First-principles data

vdW-DF-cx gives Mg2CaBN3 [P63/mmc] (-1.5% biaxial strain in the (0001) plane) a density of states within about 0.4 eV of the Fermi level of 0.178 states/eV per atom.